Computed values

regular Si–Si bond near the Si(001)/SiO₂ interface, 0.2 Å into the amorphous SiO2 from interface 2, total charge 0, reaction: Si-Si + H2 → Si-H + H-Si
functional: r²SCAN + transition-state theory with a kT/h prefactor
remark: one path at one site in one model; a route with other bond changes is lower; not checked against measurements
log10 of the ZPE-corrected forward rate constant in s⁻¹ at 125 °C: -17.1
log10 of the ZPE-corrected forward rate constant in s⁻¹ at 400 °C: -4.6
decadic logarithm of the ZPVE-corrected rate constant of the reverse reaction in s⁻¹ at 125 °C: -12.3
decadic logarithm of the ZPVE-corrected rate constant of the reverse reaction in s⁻¹ at 400 °C: -1.7

a regular Zn-O bond near the interface of amorphous SiO2 on amorphous InGaZnO4 (model 2), 0.1 Å into the amorphous SiO2 from interface 1, total charge 0, reaction: Zn-O + HF → Zn-F + H-O
functional: r²SCAN + transition-state theory with a kT/h prefactor
remark: one path at one site in one model; may include a change elsewhere in the stack; not checked against measurements
log10 of the ZPE-corrected forward rate constant in s⁻¹ at 125 °C: 7.5
log10 of the ZPE-corrected forward rate constant in s⁻¹ at 400 °C: 9.9
decadic logarithm of the ZPVE-corrected rate constant of the reverse reaction in s⁻¹ at 125 °C: 1.1
decadic logarithm of the ZPVE-corrected rate constant of the reverse reaction in s⁻¹ at 400 °C: 6.1

oxygen atom at a regular site near the amorphous Al₂O₃/amorphous InGa₃Zn₂O₈ interface, 1.2 Å into the amorphous Al2O3 from interface 2, total charge +1, reaction: O-H → H on another O, sought towards the channel's middle
functional: HSE06 + transition-state theory with a kT/h prefactor
remark: one path at one site in one model; not checked against measurements
log10 of the ZPE-corrected forward rate constant in s⁻¹ at 125 °C: 3.2
log10 of the ZPE-corrected forward rate constant in s⁻¹ at 400 °C: 7.4

Si DB with three Si nearest neighbours near the interface of Si(001)/SiO₂/HfO₂, 0.4 Å into the Si from interface 1, the upper (001) face of Si against SiO2, total charge 0, reaction: Si-H → bare Si + H in a nearby bond
functional: RPBE + transition-state theory with a kT/h prefactor
remark: one path at one site in one model; the same calculation in HSE06 missed its lab check
log10 of the ZPE-corrected forward rate constant in s⁻¹ at 125 °C: -15.3
log10 of the ZPE-corrected forward rate constant in s⁻¹ at 400 °C: -3.6

Si(001)/Si₄O₅N₂ interface, Si dangling bond (backed by three Si, a centre of the Pb family) near the interface, 0.9 Å into the Si from interface 1, total charge 0, reaction: Si-H → bare Si + H on a nearby anion
functional: r²SCAN + transition-state theory with a kT/h prefactor
remark: one path at one site in one model; the same calculation in HSE06 missed its lab check
log10 of the ZPE-corrected forward rate constant in s⁻¹ at 125 °C: -11.3
log10 of the ZPE-corrected forward rate constant in s⁻¹ at 400 °C: -1.2
decadic logarithm of the ZPVE-corrected rate constant of the reverse reaction in s⁻¹ at 125 °C: 6.4
decadic logarithm of the ZPVE-corrected rate constant of the reverse reaction in s⁻¹ at 400 °C: 9.3

In dangling bond (backed by two As and two O) near the interface of Al2O3 on In-terminated InAs(001), 1.0 Å into the InAs from interface 1, the upper cation-terminated (001) face of InAs against Al2O3, total charge 0, reaction: In• + H2 → In-H + H
functional: RPBE + transition-state theory with a kT/h prefactor
remark: one path at one site in one model; the released atom ends up bonded, not free; may include a change elsewhere in the stack; a carrier stays in the bands, so the reacting atoms have another charge; not checked against measurements
log10 of the ZPE-corrected forward rate constant in s⁻¹ at 125 °C: -12.7
log10 of the ZPE-corrected forward rate constant in s⁻¹ at 400 °C: -2.0
decadic logarithm of the ZPVE-corrected rate constant of the reverse reaction in s⁻¹ at 125 °C: 7.5
decadic logarithm of the ZPVE-corrected rate constant of the reverse reaction in s⁻¹ at 400 °C: 9.9

Si dangling-bond centre with three Si neighbours near the interface of SiO₂ and Si₀.₇₅Ge₀.₂₅(001) strained to Si, 0.8 Å into the Si0.75Ge0.25 from interface 2, total charge 0, reaction: Si-F + H2O → Si-OH + HF
functional: HSE06 + transition-state theory with a kT/h prefactor
remark: one path at one site in one model; may include a change elsewhere in the stack; not checked against measurements
log10 of the ZPE-corrected forward rate constant in s⁻¹ at 125 °C: 4.5
log10 of the ZPE-corrected forward rate constant in s⁻¹ at 400 °C: 8.2
decadic logarithm of the ZPVE-corrected rate constant of the reverse reaction in s⁻¹ at 125 °C: 7.7
decadic logarithm of the ZPVE-corrected rate constant of the reverse reaction in s⁻¹ at 400 °C: 10.1

oxygen atom at a regular site near the amorphous HfO₂/amorphous InGaZnO₄ interface, 0.9 Å into the amorphous InGaZnO4 from interface 2, total charge +1, reaction: O-H → H on another O, sought towards the channel's middle
functional: HSE06 + transition-state theory with a kT/h prefactor
remark: one path at one site in one model; not checked against measurements
log10 of the ZPE-corrected forward rate constant in s⁻¹ at 125 °C: 2.1
log10 of the ZPE-corrected forward rate constant in s⁻¹ at 400 °C: 6.7
decadic logarithm of the ZPVE-corrected rate constant of the reverse reaction in s⁻¹ at 125 °C: 4.4
decadic logarithm of the ZPVE-corrected rate constant of the reverse reaction in s⁻¹ at 400 °C: 8.1

near-interface As dangling bond backed by Al, Ga and In (one each) in an Al₂O₃ on As-terminated In₀.₅Ga₀.₅As(001) stack, 1.1 Å into the In0.5Ga0.5As from interface 1, the upper As-terminated (001) face of In0.5Ga0.5As against Al2O3, total charge 0, reaction: among the atoms of As• + H2O, a step that breaks O-H and forms As-H
functional: r²SCAN + transition-state theory with a kT/h prefactor
remark: one path at one site in one model; a more direct path may be much lower; may include a change elsewhere in the stack; not checked against measurements
log10 of the ZPE-corrected forward rate constant in s⁻¹ at 125 °C: 10.8
log10 of the ZPE-corrected forward rate constant in s⁻¹ at 400 °C: 11.9

oxygen vacancy near the a-HfO₂/a-In₃GaZn₂O₈ interface, 0.1 Å into the amorphous HfO2 from interface 1, total charge +1, reaction: H in the O vacancy → the vacancy + H on a nearby anion
functional: HSE06 + transition-state theory with a kT/h prefactor
remark: one path at one site in one model; not checked against measurements
log10 of the ZPE-corrected forward rate constant in s⁻¹ at 125 °C: -3.4
log10 of the ZPE-corrected forward rate constant in s⁻¹ at 400 °C: 3.5

a Si dangling bond (backed by two Si and one Ge) near the interface of HfO2/SiO2 on Si0.75Ge0.25(001) strained to Si, 0.4 Å into the Si0.75Ge0.25 from interface 1, the upper (001) face of Si0.75Ge0.25 against SiO2, total charge 0, reaction: Si-H → H in one of that atom's back bonds
functional: HSE06 + transition-state theory with a kT/h prefactor
remark: one path at one site in one model; this method missed its lab check
log10 of the ZPE-corrected forward rate constant in s⁻¹ at 125 °C: -8.0
log10 of the ZPE-corrected forward rate constant in s⁻¹ at 400 °C: 0.8
decadic logarithm of the ZPVE-corrected rate constant of the reverse reaction in s⁻¹ at 125 °C: 9.5
decadic logarithm of the ZPVE-corrected rate constant of the reverse reaction in s⁻¹ at 400 °C: 11.1

an O vacancy near the interface of amorphous Al2O3 on amorphous InGaZnO4, 0.2 Å into the amorphous InGaZnO4 from interface 1, total charge +2, reaction: H in the O vacancy + H on a nearby anion → the vacancy + H2
functional: r²SCAN + transition-state theory with a kT/h prefactor
remark: one path at one site in one model; not checked against measurements
log10 of the ZPE-corrected forward rate constant in s⁻¹ at 125 °C: -3.9
log10 of the ZPE-corrected forward rate constant in s⁻¹ at 400 °C: 3.2
decadic logarithm of the ZPVE-corrected rate constant of the reverse reaction in s⁻¹ at 125 °C: 4.6
decadic logarithm of the ZPVE-corrected rate constant of the reverse reaction in s⁻¹ at 400 °C: 8.2

intact Al–O bond near the amorphous Al₂O₃/amorphous In₃GaZn₂O₈ interface, 0.1 Å into the amorphous In3GaZn2O8 from interface 1, total charge 0, reaction: Al-O + H2 → Al-H + H-O
functional: r²SCAN+rVV10 + transition-state theory with a kT/h prefactor
remark: one path at one site in one model; not checked against measurements
log10 of the ZPE-corrected forward rate constant in s⁻¹ at 125 °C: -16.3
log10 of the ZPE-corrected forward rate constant in s⁻¹ at 400 °C: -4.1
decadic logarithm of the ZPVE-corrected rate constant of the reverse reaction in s⁻¹ at 125 °C: 0.6
decadic logarithm of the ZPVE-corrected rate constant of the reverse reaction in s⁻¹ at 400 °C: 5.9

C DB (C3≡C•, central C on a top-layer Si site) near the SiO₂/4H-SiC interface (polar faces, model 4), 0.9 Å into the 4H-SiC from interface 1, the Si face, (0001), of 4H-SiC against SiO2, total charge 0, reaction: C• + H2S → C-SH + H
functional: r²SCAN+rVV10 + transition-state theory with a kT/h prefactor
remark: one path at one site in one model; the released atom ends up bonded, not free; not checked against measurements
log10 of the ZPE-corrected forward rate constant in s⁻¹ at 125 °C: 2.7
log10 of the ZPE-corrected forward rate constant in s⁻¹ at 400 °C: 7.1
decadic logarithm of the ZPVE-corrected rate constant of the reverse reaction in s⁻¹ at 125 °C: -13.5
decadic logarithm of the ZPVE-corrected rate constant of the reverse reaction in s⁻¹ at 400 °C: -2.5

N-Si2 dangling bond near the polar Al₀.₂₅Ga₀.₇₅N/Si₃N₄ interfaces, 2.7 Å into the amorphous Si3N4 from interface 1, the metal face, (0001), of Al0.25Ga0.75N against Si3N4, total charge 0, reaction: N• + H2 → N-H + H
functional: LC-ωPBE + transition-state theory with a kT/h prefactor
remark: one path at one site in one model; the dangling bond's spin starts on another atom; the released atom ends up bonded, not free; more than one step, with one saddle converged; not checked against measurements
log10 of the ZPE-corrected forward rate constant in s⁻¹ at 125 °C: 9.1
log10 of the ZPE-corrected forward rate constant in s⁻¹ at 400 °C: 10.9
decadic logarithm of the ZPVE-corrected rate constant of the reverse reaction in s⁻¹ at 125 °C: -12.3
decadic logarithm of the ZPVE-corrected rate constant of the reverse reaction in s⁻¹ at 400 °C: -1.8

regular Si-O bond near the interface of orthorhombic Hf0.5Zr0.5O2(100) on amorphous SiO2, 0.6 Å into the amorphous SiO2 from interface 1, total charge 0, reaction: Si-O + H2 → Si-H + H-O
functional: RPBE + transition-state theory with a kT/h prefactor
remark: one path at one site in one model; may include a change elsewhere in the stack; not checked against measurements
log10 of the ZPE-corrected forward rate constant in s⁻¹ at 125 °C: -23.3
log10 of the ZPE-corrected forward rate constant in s⁻¹ at 400 °C: -8.3
decadic logarithm of the ZPVE-corrected rate constant of the reverse reaction in s⁻¹ at 125 °C: 6.4
decadic logarithm of the ZPVE-corrected rate constant of the reverse reaction in s⁻¹ at 400 °C: 9.3